Simulation summary

compound, space group, case, theory, remark, result
indium phosphide, -, "Mo-for-In substitution, minimum-energy configuration at every charge state", HSE, the spin is unsure, "diagonal component of the isotropic elastic dipole tensor, P_11 = P_22 = P_33 (charge state 0, positive for lattice expansion) -4.4 eV"
niobium, -, substitutional Mo atom, RPBE, the same calculation in PBEsol missed its lab check, isotropic elastic dipole (positive for lattice expansion) -2.9 eV
gallium arsenide, -, "S-for-As substitution, minimum-energy configuration at every charge state", HSE, -, isotropic elastic dipole in charge state +1 with the Fermi level at the VBM (positive for lattice expansion) -0.9 eV
cubic boron arsenide, F-43m, "Cr interstitial, in the lowest-energy configuration along its migration path", GGA-PBEsol, not checked against measurements, isotropic elastic dipole in charge state +1 with the Fermi level at the VBM (positive for lattice expansion) 11.4 eV
zinc-blende GaP, F-43m, "Pt on Ga's site, in its lowest form at each charge", HSE, the spin is unsure; not checked against measurements, "diagonal component of the isotropic elastic dipole tensor, P_11 = P_22 = P_33 (charge state 0, positive for lattice expansion) -0.8 eV"
germanium, -, "substitutional Mo atom, minimum-energy configuration at every charge state", HSE, -, "diagonal component of the isotropic elastic dipole tensor, P_11 = P_22 = P_33 (charge state 0, positive for lattice expansion) 2.1 eV"
aluminum arsenide, -, "Ti interstitial, in the lowest-energy configuration along its migration path", r²SCAN, not checked against measurements, isotropic elastic dipole in charge state +1 with the Fermi level at the VBM (positive for lattice expansion) 4.3 eV
rock-salt titanium carbide, Fm-3m, Mg-for-Ti substitution, RPBE, not checked against measurements, isotropic elastic dipole (positive for lattice expansion) 4.5 eV
zinc-blende SiGe, F-43m, "Fe on Si's site, an ordered alloy, in its lowest form at each charge", HSE, not checked against measurements, isotropic elastic dipole in charge state -1 with the Fermi level at the VBM (positive for lattice expansion) 2.1 eV
zinc selenide, -, "missing Se atom, minimum-energy configuration at every charge state", DD-r2SCAN, not checked against measurements, isotropic elastic dipole in charge state +2 with the Fermi level at the VBM (positive for lattice expansion) 9.9 eV